Relaxed structures from a DFT study of F on O's site in BeO (P63mc)

They can include metastable forms and reference structures, such as a clean host or a free molecule. Learned potentials proposed many of the starting structures, and made any amorphous part.

A periodic cell (Be112FO111, net moment 1 μB), relaxed in HSE06:
224
Lattice="-1.3454 -11.6513 4.3706 -9.4176 -6.9908 -4.3706 9.4176 2.3303 -8.7411" pbc="T T T"
O 0.004 -7.767 -11.463
O -1.345 -5.436 -11.464
O 1.348 -5.436 -11.466
O 2.691 -3.103 -11.467
Be 0.002 -6.213 -10.938
Be 1.346 -3.875 -10.942
O -1.342 -13.204 -9.275
O 0.004 -10.872 -9.275
O -1.342 -8.543 -9.28
O 1.348 -8.544 -9.28
O -2.692 -6.213 -9.284
O 0.006 -6.209 -9.285
O 2.707 -6.219 -9.299
O 1.352 -3.868 -9.3
O 4.039 -3.883 -9.28
O 5.381 -1.55 -9.275
Be 0.003 -7.772 -8.762
Be -1.355 -5.428 -8.772
Be 1.377 -5.42 -8.8
Be 4.045 -5.437 -8.75
Be 2.699 -3.099 -8.752
Be -1.349 -14.757 -8.745
Be 0.002 -12.426 -8.741
Be -1.34 -10.098 -8.742
Be 1.346 -10.094 -8.736
Be -2.686 -7.766 -8.743
Be 2.692 -7.769 -8.746
Be 0.002 -3.108 -8.748
Be 5.382 -3.104 -8.738
Be 6.725 -0.772 -8.739
O 1.403 -5.404 -7.182
O -1.347 -14.755 -7.098
O -2.69 -12.43 -7.091
O 0 -12.425 -7.09
O 2.688 -12.421 -7.088
O -4.031 -10.097 -7.088
O -1.343 -10.098 -7.094
O 1.34 -10.084 -7.081
O 4.032 -10.093 -7.088
O -5.376 -7.767 -7.087
O -2.686 -7.767 -7.091
O 2.685 -7.76 -7.088
O 5.379 -7.768 -7.087
O 0 -7.747 -7.101
O -4.037 -5.436 -7.095
O -1.348 -5.432 -7.128
O 4.053 -5.431 -7.098
O 6.73 -5.437 -7.082
O 0.005 -3.115 -7.09
O 2.709 -3.092 -7.101
O 5.389 -3.102 -7.089
O 8.077 -3.107 -7.092
O 4.044 -0.773 -7.092
O 6.729 -0.774 -7.091
Be 0.041 -6.165 -6.766
Be -2.691 -15.531 -6.565
Be -4.036 -13.206 -6.556
Be -1.345 -13.204 -6.557
Be 1.346 -13.2 -6.558
Be -5.377 -10.874 -6.554
Be -2.69 -10.878 -6.555
Be -0.001 -10.873 -6.552
Be 2.686 -10.866 -6.553
Be -1.347 -8.547 -6.55
Be 4.03 -8.54 -6.553
Be -5.381 -6.215 -6.554
Be -2.693 -6.215 -6.565
Be 2.712 -6.203 -6.583
Be 5.389 -6.214 -6.556
Be 1.371 -3.861 -6.579
Be 4.049 -3.876 -6.56
Be 6.733 -3.882 -6.556
Be 5.387 -1.55 -6.555
Be 8.074 -1.554 -6.562
Be 2.701 -1.545 -6.557
Be 6.726 0.778 -6.562
Be -4.031 -8.544 -6.547
Be 1.33 -8.526 -6.536
Be -1.343 -3.894 -6.543
F 0.223 -5.875 -5.215
O -5.379 -15.534 -4.904
O -2.69 -15.53 -4.916
O -6.73 -13.207 -4.909
O -4.041 -13.213 -4.905
O -1.346 -13.209 -4.904
O 1.35 -13.2 -4.908
O -5.383 -10.879 -4.906
O -2.704 -10.902 -4.904
O -0.002 -10.886 -4.899
O 2.684 -10.864 -4.903
O 5.376 -10.869 -4.903
O -1.382 -8.627 -4.907
O -6.727 -8.547 -4.905
O -4.036 -8.549 -4.899
O 1.297 -8.515 -4.88
O 4.019 -8.536 -4.903
O 6.721 -8.544 -4.904
O -5.393 -6.215 -4.905
O -2.733 -6.214 -4.919
O 2.719 -6.195 -4.919
O 5.391 -6.212 -4.905
O -1.344 -3.919 -4.887
O 4.053 -3.874 -4.906
O 6.734 -3.882 -4.905
O 1.398 -3.821 -4.912
O 2.706 -1.532 -4.905
O 5.389 -1.549 -4.904
Be -5.381 -17.086 -4.372
Be -6.723 -14.76 -4.363
Be -4.036 -14.762 -4.369
Be -5.384 -12.432 -4.371
Be -2.698 -12.443 -4.368
Be 0.002 -12.434 -4.369
Be 2.692 -12.421 -4.372
Be -6.727 -10.102 -4.376
Be -4.038 -10.102 -4.369
Be -1.365 -10.146 -4.363
Be 1.334 -10.091 -4.363
Be 4.029 -10.09 -4.37
Be 6.724 -10.097 -4.373
Be -8.072 -7.768 -4.374
Be -5.378 -7.77 -4.373
Be -2.668 -7.766 -4.358
Be 2.664 -7.757 -4.364
Be 5.374 -7.766 -4.372
Be -4.058 -5.435 -4.371
Be 4.064 -5.429 -4.373
Be 6.735 -5.436 -4.371
Be 1.477 -5.336 -4.374
Be -2.685 -3.12 -4.366
Be 0 -3.112 -4.37
Be 2.722 -3.069 -4.369
Be 5.394 -3.101 -4.369
Be 1.347 -0.778 -4.369
Be 4.047 -0.767 -4.367
Be -1.414 -5.523 -4.288
Be -0.125 -7.866 -4.235
O 1.343 -5.438 -2.754
O -8.073 -17.092 -2.713
O -6.723 -14.758 -2.714
O -4.032 -14.766 -2.714
O -8.072 -12.43 -2.724
O -5.382 -12.434 -2.719
O -2.694 -12.442 -2.716
O 0.001 -12.435 -2.716
O -6.726 -10.103 -2.727
O -4.039 -10.106 -2.717
O -1.357 -10.123 -2.707
O 1.349 -10.113 -2.712
O 4.036 -10.094 -2.72
O -5.38 -7.768 -2.724
O -2.695 -7.777 -2.7
O 2.685 -7.769 -2.714
O 5.378 -7.766 -2.723
O -4.044 -5.437 -2.717
O -1.381 -5.417 -2.669
O 4.037 -5.437 -2.722
O -2.696 -3.101 -2.714
O 0 -3.108 -2.718
O 2.697 -3.104 -2.718
O 1.347 -0.78 -2.718
O -0.003 -7.853 -2.624
Be -8.071 -15.535 -2.185
Be -5.38 -15.537 -2.181
Be -9.415 -13.205 -2.187
Be -6.728 -13.206 -2.184
Be -4.037 -13.214 -2.181
Be -1.345 -13.211 -2.183
Be -8.07 -10.878 -2.192
Be -5.382 -10.88 -2.186
Be -2.699 -10.891 -2.178
Be -0.002 -10.883 -2.177
Be 2.695 -10.878 -2.184
Be -4.039 -8.551 -2.184
Be 1.357 -8.574 -2.15
Be -6.72 -8.549 -2.201
Be 4.035 -8.542 -2.186
Be -5.384 -6.214 -2.189
Be -2.708 -6.222 -2.161
Be -0.024 -6.247 -2.235
Be 2.689 -6.219 -2.186
Be -4.039 -3.881 -2.184
Be -1.354 -3.871 -2.17
Be 1.343 -3.88 -2.187
Be 0 -1.554 -2.186
Be 2.694 -1.552 -2.182
Be -1.367 -8.578 -2.141
O -9.421 -17.866 -0.534
O -8.073 -15.533 -0.534
O -5.386 -15.534 -0.531
O -6.729 -13.202 -0.531
O -4.036 -13.214 -0.531
O -1.347 -13.209 -0.532
O -5.383 -10.879 -0.533
O -2.696 -10.884 -0.527
O -0.001 -10.877 -0.527
O 2.696 -10.872 -0.532
O -4.036 -8.55 -0.531
O -1.357 -8.558 -0.505
O 1.357 -8.555 -0.509
O -2.697 -6.219 -0.519
O 0 -6.219 -0.545
O -1.347 -3.876 -0.524
O 1.343 -3.888 -0.541
O -0.001 -1.553 -0.535
Be -8.077 -17.087 -0.003
Be -6.728 -14.755 0.001
Be -5.381 -12.432 0.002
Be -2.693 -12.435 0.004
Be -4.038 -10.103 0.003
Be -1.35 -10.108 0.014
Be 1.348 -10.104 0.011
Be -2.695 -7.772 0.013
Be 0.001 -7.77 -0.002
Be -1.341 -5.44 -0.006
Be 1.338 -5.444 -0.008
Be 0 -3.106 -0.001
O -2.693 -12.43 1.654
O -1.347 -10.103 1.66
O 0.002 -7.768 1.653
Be -4.042 -13.201 2.187
Be -2.694 -10.877 2.188
Be -0.001 -10.878 2.189
Be -1.342 -8.545 2.186

A periodic cell (Be112FO111, charge +1), relaxed in HSE06:
224
Lattice="-1.3454 -11.6513 4.3706 -9.4176 -6.9908 -4.3706 9.4176 2.3303 -8.7411" pbc="T T T"
O 0 -7.767 -11.46
O -1.345 -5.437 -11.46
O 1.348 -5.436 -11.459
O 2.693 -3.108 -11.464
Be -0.004 -6.216 -10.927
Be 1.335 -3.888 -10.935
O -1.346 -13.205 -9.275
O -0.001 -10.874 -9.275
O -1.345 -8.544 -9.276
O 1.344 -8.545 -9.276
O -2.69 -6.214 -9.275
O 0.004 -6.212 -9.274
O 2.696 -6.211 -9.274
O 1.351 -3.881 -9.274
F 4.036 -3.884 -9.263
O 5.381 -1.559 -9.273
Be -1.349 -14.757 -8.743
Be -0.003 -12.425 -8.743
Be -1.344 -10.096 -8.739
Be 1.344 -10.101 -8.741
Be -2.689 -7.766 -8.739
Be -0.002 -7.769 -8.739
Be 2.682 -7.791 -8.738
Be 4.036 -5.595 -8.685
Be -1.348 -5.438 -8.74
Be 1.336 -5.443 -8.731
Be 2.553 -3.028 -8.685
Be 5.519 -3.028 -8.685
Be 6.743 -0.757 -8.738
O -1.343 -14.759 -7.089
O -2.69 -12.429 -7.089
O 0.002 -12.43 -7.089
O 2.691 -12.43 -7.088
O -4.036 -10.099 -7.092
O -1.345 -10.098 -7.09
O 1.346 -10.098 -7.09
O 4.036 -10.098 -7.089
O -5.381 -7.767 -7.088
O -2.69 -7.768 -7.091
O 0 -7.768 -7.09
O 2.69 -7.767 -7.091
O 5.382 -7.767 -7.091
O -4.036 -5.437 -7.088
O -1.345 -5.437 -7.09
O 1.346 -5.437 -7.088
O 4.036 -5.439 -7.098
O 6.727 -5.437 -7.088
O 0.001 -3.108 -7.091
O 2.69 -3.106 -7.098
O 5.383 -3.106 -7.098
O 8.072 -3.107 -7.091
O 4.036 -0.777 -7.088
O 6.726 -0.777 -7.091
Be -2.694 -15.535 -6.557
Be -4.037 -13.205 -6.555
Be -1.348 -13.203 -6.557
Be 1.344 -13.193 -6.565
Be -5.381 -10.876 -6.555
Be -2.691 -10.875 -6.556
Be -0.001 -10.871 -6.557
Be 2.69 -10.87 -6.556
Be -4.034 -8.547 -6.561
Be -1.345 -8.545 -6.556
Be 1.342 -8.546 -6.553
Be 4.036 -8.547 -6.552
Be -5.381 -6.214 -6.564
Be -2.689 -6.215 -6.561
Be -0.005 -6.218 -6.553
Be -1.349 -3.885 -6.555
Be 8.075 -1.552 -6.553
Be 6.727 0.781 -6.553
Be 2.678 -6.222 -6.542
Be 5.394 -6.222 -6.542
Be 1.332 -3.891 -6.542
Be 4.036 -3.884 -6.546
Be 6.741 -3.891 -6.542
Be 2.69 -1.538 -6.542
Be 5.382 -1.538 -6.542
O -5.382 -15.535 -4.904
O -2.692 -15.536 -4.905
O -6.726 -13.205 -4.905
O -4.036 -13.205 -4.905
O -1.345 -13.205 -4.903
O 1.346 -13.211 -4.903
O -5.381 -10.874 -4.904
O -2.691 -10.874 -4.904
O 0 -10.873 -4.905
O 2.691 -10.879 -4.903
O 5.382 -10.873 -4.905
O -6.728 -8.546 -4.907
O -4.035 -8.546 -4.907
O -1.346 -8.543 -4.904
O 1.346 -8.545 -4.904
O 4.036 -8.544 -4.905
O 6.726 -8.543 -4.904
O -5.381 -6.214 -4.895
O -2.688 -6.214 -4.907
O 0.001 -6.214 -4.904
O 2.691 -6.214 -4.905
O 5.381 -6.214 -4.905
O -1.345 -3.884 -4.904
O 1.346 -3.884 -4.905
O 4.036 -3.884 -4.913
O 6.726 -3.884 -4.905
O 2.691 -1.554 -4.904
O 5.381 -1.554 -4.904
Be -5.381 -17.087 -4.371
Be -6.727 -14.758 -4.372
Be -4.041 -14.757 -4.371
Be -1.37 -14.754 -4.368
Be -5.382 -12.429 -4.371
Be -2.696 -12.426 -4.37
Be -0.016 -12.408 -4.367
Be 2.691 -12.416 -4.36
Be -6.727 -10.103 -4.373
Be -4.035 -10.102 -4.373
Be -1.348 -10.095 -4.371
Be 1.345 -10.094 -4.368
Be 4.036 -10.095 -4.368
Be 6.729 -10.095 -4.37
Be -8.075 -7.769 -4.376
Be -5.381 -7.785 -4.402
Be -2.688 -7.769 -4.376
Be 0.001 -7.768 -4.37
Be 2.691 -7.769 -4.367
Be 5.38 -7.769 -4.368
Be -4.021 -5.428 -4.401
Be -1.341 -5.436 -4.373
Be 1.345 -5.438 -4.366
Be 4.036 -5.439 -4.366
Be 6.728 -5.438 -4.366
Be -0.001 -3.106 -4.368
Be 2.69 -3.107 -4.367
Be 5.383 -3.107 -4.367
Be 4.036 -0.774 -4.367
O -8.072 -17.089 -2.717
O -6.727 -14.757 -2.72
O -4.036 -14.758 -2.72
O -8.072 -12.427 -2.72
O -5.381 -12.427 -2.719
O -2.69 -12.428 -2.719
O 0.001 -12.428 -2.72
O -6.726 -10.095 -2.718
O -4.037 -10.095 -2.718
O -1.346 -10.097 -2.719
O 1.346 -10.098 -2.719
O 4.036 -10.097 -2.719
O -5.381 -7.765 -2.723
O -2.693 -7.766 -2.717
O -0.001 -7.767 -2.719
O 2.691 -7.767 -2.719
O 5.382 -7.767 -2.719
O -4.038 -5.438 -2.723
O -1.348 -5.438 -2.718
O 1.345 -5.437 -2.719
O 4.036 -5.437 -2.721
O -2.693 -3.109 -2.718
O -0.001 -3.108 -2.719
O 2.691 -3.108 -2.721
O 1.345 -0.778 -2.72
Be -5.381 -6.214 -2.419
Be -8.071 -15.532 -2.191
Be -5.381 -15.532 -2.191
Be -9.413 -13.206 -2.184
Be -6.726 -13.204 -2.187
Be -4.036 -13.204 -2.186
Be -1.348 -13.203 -2.182
Be -8.074 -10.877 -2.187
Be -5.381 -10.878 -2.187
Be -2.688 -10.876 -2.187
Be 0 -10.87 -2.183
Be 2.691 -10.867 -2.182
Be -6.736 -8.551 -2.195
Be -4.027 -8.551 -2.195
Be -1.341 -8.546 -2.186
Be 1.346 -8.543 -2.184
Be 4.035 -8.543 -2.184
Be -2.68 -6.218 -2.194
Be 0.004 -6.215 -2.187
Be 2.691 -6.214 -2.184
Be -4.035 -3.872 -2.194
Be -1.343 -3.883 -2.187
Be 1.346 -3.885 -2.185
Be 0 -1.554 -2.186
Be 2.688 -1.556 -2.191
O -9.42 -17.865 -0.536
O -8.073 -15.533 -0.536
O -5.38 -15.533 -0.536
O -6.727 -13.205 -0.533
O -4.036 -13.204 -0.533
O -1.345 -13.205 -0.534
O -5.381 -10.874 -0.532
O -2.689 -10.875 -0.535
O 0 -10.874 -0.534
O 2.691 -10.875 -0.533
O -4.041 -8.541 -0.533
O -1.349 -8.542 -0.533
O 1.344 -8.544 -0.533
O -2.696 -6.211 -0.533
O 0.001 -6.215 -0.535
O -1.346 -3.884 -0.532
O 1.346 -3.884 -0.534
O 0 -1.553 -0.533
Be -8.087 -17.08 -0.031
Be -6.727 -14.755 -0.005
Be -4.033 -14.755 -0.003
Be -5.381 -12.432 0
Be -2.689 -12.431 0
Be -0.002 -12.427 0.001
Be -4.027 -10.121 0.003
Be -1.343 -10.099 0.001
Be 1.346 -10.097 0
Be -2.681 -7.773 0.01
Be 0.003 -7.769 0
Be -1.32 -5.433 0.003
Be 1.35 -5.438 0
Be 0.004 -3.105 0
O -2.691 -12.428 1.651
O -1.346 -10.098 1.651
O 0 -7.767 1.651
Be -4.035 -13.202 2.184
Be -2.688 -10.877 2.187
Be -0.002 -10.876 2.18
Be -1.34 -8.547 2.187

A periodic cell (Be112FO111, charge +1), relaxed in HSE06:
224
Lattice="-1.3454 -11.6513 4.3706 -9.4176 -6.9908 -4.3706 9.4176 2.3303 -8.7411" pbc="T T T"
O 0.001 -7.767 -11.46
O -1.344 -5.437 -11.46
O 1.346 -5.437 -11.46
O 2.693 -3.106 -11.463
Be 0.002 -6.213 -10.936
Be 1.347 -3.88 -10.935
O -1.343 -13.204 -9.277
O 0.002 -10.874 -9.277
O -1.345 -8.546 -9.279
O 1.348 -8.546 -9.279
O -2.692 -6.214 -9.279
O 0.001 -6.214 -9.268
O 2.694 -6.214 -9.279
O 1.348 -3.881 -9.279
O 4.038 -3.883 -9.277
O 5.383 -1.554 -9.278
Be 0.001 -7.785 -8.774
Be -1.359 -5.428 -8.774
Be 1.362 -5.428 -8.774
Be -1.344 -14.757 -8.744
Be 0.001 -12.429 -8.743
Be -1.344 -10.102 -8.746
Be 1.347 -10.102 -8.746
Be -2.692 -7.769 -8.749
Be 2.695 -7.769 -8.748
Be 4.042 -5.436 -8.745
Be 2.695 -3.104 -8.746
Be 5.382 -3.106 -8.741
Be 4.039 -0.779 -8.743
Be 6.726 -0.775 -8.742
Be 8.074 1.555 -8.743
O -1.344 -14.757 -7.092
O -2.689 -12.427 -7.092
O 0.002 -12.426 -7.091
O 2.692 -12.427 -7.092
O -4.035 -10.097 -7.092
O -1.343 -10.095 -7.091
O 1.346 -10.095 -7.091
O 4.037 -10.096 -7.092
O -5.379 -7.767 -7.092
O -2.687 -7.766 -7.09
O 0.001 -7.765 -7.096
O 2.69 -7.766 -7.09
O 5.382 -7.767 -7.091
O -4.032 -5.438 -7.091
O -1.342 -5.438 -7.096
O 1.345 -5.438 -7.096
O 4.035 -5.438 -7.091
O 6.728 -5.437 -7.092
O 0.001 -3.109 -7.09
O 2.69 -3.108 -7.091
O 5.382 -3.107 -7.091
O 8.074 -3.108 -7.094
O 4.037 -0.777 -7.092
O 6.728 -0.777 -7.093
Be 0.002 -6.214 -6.794
Be -2.688 -15.532 -6.564
Be -4.031 -13.205 -6.557
Be -1.343 -13.204 -6.559
Be 1.346 -13.204 -6.558
Be -5.378 -10.873 -6.555
Be -2.691 -10.877 -6.56
Be 0.002 -10.878 -6.56
Be 2.695 -10.876 -6.56
Be -1.353 -8.551 -6.567
Be 1.356 -8.551 -6.567
Be -4.039 -8.546 -6.558
Be 4.042 -8.546 -6.559
Be -5.384 -6.214 -6.559
Be -2.7 -6.218 -6.567
Be 2.703 -6.218 -6.567
Be 5.386 -6.215 -6.559
Be -1.345 -3.872 -6.567
Be 1.348 -3.872 -6.567
Be 4.04 -3.882 -6.559
Be 6.728 -3.885 -6.558
Be 2.693 -1.55 -6.559
Be 5.383 -1.554 -6.558
Be 8.071 -1.556 -6.563
Be 6.726 0.775 -6.563
O -5.38 -15.534 -4.906
O -2.69 -15.532 -4.908
O -6.726 -13.204 -4.907
O -4.036 -13.204 -4.906
O -1.344 -13.205 -4.906
O 1.347 -13.204 -4.906
O -5.38 -10.874 -4.907
O -2.691 -10.875 -4.907
O 0.001 -10.874 -4.905
O 2.693 -10.875 -4.907
O 5.383 -10.874 -4.906
O -6.725 -8.544 -4.906
O -4.031 -8.542 -4.906
O -1.339 -8.541 -4.905
O 1.342 -8.541 -4.905
O 4.034 -8.542 -4.906
O 6.727 -8.544 -4.906
O -5.381 -6.214 -4.907
O -2.684 -6.211 -4.905
F 0.002 -6.214 -4.893
O 2.687 -6.211 -4.905
O 5.384 -6.214 -4.907
O -1.344 -3.889 -4.905
O 1.347 -3.889 -4.905
O 4.037 -3.883 -4.905
O 6.728 -3.884 -4.906
O 2.692 -1.551 -4.907
O 5.383 -1.553 -4.906
Be -5.384 -17.087 -4.375
Be -6.725 -14.759 -4.368
Be -4.038 -14.755 -4.375
Be -1.344 -14.755 -4.378
Be -5.379 -12.426 -4.37
Be -2.691 -12.431 -4.372
Be 0.002 -12.432 -4.372
Be -6.723 -10.096 -4.371
Be -4.037 -10.099 -4.371
Be -1.353 -10.121 -4.37
Be 1.355 -10.12 -4.37
Be 4.04 -10.099 -4.372
Be -8.071 -7.766 -4.373
Be -5.383 -7.768 -4.372
Be -2.699 -7.773 -4.363
Be 2.702 -7.773 -4.363
Be 5.386 -7.768 -4.372
Be -4.059 -5.433 -4.37
Be 4.062 -5.433 -4.37
Be 6.733 -5.438 -4.373
Be 0.001 -3.095 -4.362
Be 2.708 -3.087 -4.37
Be 5.387 -3.105 -4.372
Be 4.039 -0.773 -4.372
Be 0.001 -7.925 -4.317
Be -1.481 -5.358 -4.317
Be 1.484 -5.358 -4.317
O -8.071 -17.088 -2.721
O -6.724 -14.759 -2.721
O -4.033 -14.76 -2.72
O -8.071 -12.429 -2.723
O -5.38 -12.428 -2.721
O -2.689 -12.429 -2.721
O 0.001 -12.428 -2.721
O -6.725 -10.098 -2.722
O -4.035 -10.098 -2.721
O -1.344 -10.097 -2.722
O 1.347 -10.097 -2.722
O 4.037 -10.097 -2.722
O -5.38 -7.767 -2.722
O -2.689 -7.767 -2.72
O 0.002 -7.769 -2.729
O 2.692 -7.767 -2.72
O 5.382 -7.767 -2.722
O -4.034 -5.438 -2.723
O -1.345 -5.436 -2.729
O 1.348 -5.436 -2.729
O 4.037 -5.437 -2.723
O -2.688 -3.106 -2.722
O 0.002 -3.107 -2.719
O 2.691 -3.107 -2.722
O 1.347 -0.776 -2.721
Be -8.072 -15.535 -2.186
Be -5.383 -15.533 -2.188
Be -9.416 -13.206 -2.187
Be -6.725 -13.205 -2.187
Be -4.036 -13.201 -2.189
Be -1.344 -13.2 -2.187
Be -8.068 -10.877 -2.192
Be -5.38 -10.875 -2.187
Be -2.693 -10.876 -2.185
Be 0.001 -10.877 -2.184
Be 2.695 -10.877 -2.186
Be -1.357 -8.552 -2.173
Be 1.36 -8.552 -2.173
Be -6.724 -8.545 -2.193
Be -4.04 -8.548 -2.184
Be 4.043 -8.547 -2.185
Be -5.384 -6.215 -2.186
Be -2.703 -6.221 -2.173
Be 0.001 -6.214 -2.177
Be 2.706 -6.221 -2.174
Be -4.038 -3.882 -2.184
Be -1.345 -3.868 -2.173
Be 1.347 -3.868 -2.173
Be 0.001 -1.546 -2.183
Be 2.692 -1.549 -2.185
O -9.417 -17.865 -0.535
O -8.071 -15.535 -0.536
O -5.379 -15.535 -0.534
O -6.725 -13.204 -0.536
O -4.035 -13.203 -0.536
O -1.344 -13.209 -0.535
O -5.38 -10.873 -0.536
O -2.689 -10.874 -0.536
O 0.001 -10.874 -0.536
O 2.692 -10.873 -0.536
O -4.034 -8.544 -0.535
O -1.343 -8.544 -0.536
O 1.347 -8.544 -0.536
O -2.689 -6.214 -0.536
O 0.001 -6.214 -0.544
O -1.344 -3.884 -0.535
O 1.347 -3.884 -0.536
O 0.002 -1.553 -0.535
Be -8.075 -17.087 -0.002
Be -6.73 -14.756 -0.001
Be -4.05 -14.739 0.001
Be -5.382 -12.425 -0.002
Be -2.69 -12.424 0
Be 0.001 -12.425 0.001
Be -4.034 -10.098 -0.001
Be -1.344 -10.099 0.002
Be 1.346 -10.099 0.001
Be -2.69 -7.768 0.003
Be 0.001 -7.769 0.003
Be -1.345 -5.437 0.002
Be 1.348 -5.437 0.002
Be 0.001 -3.104 0.001
O -2.689 -12.427 1.65
O -1.344 -10.097 1.65
O 0.002 -7.767 1.648
Be -4.035 -13.2 2.186
Be -2.689 -10.873 2.184
Be 0.001 -10.873 2.185
Be -1.343 -8.544 2.184
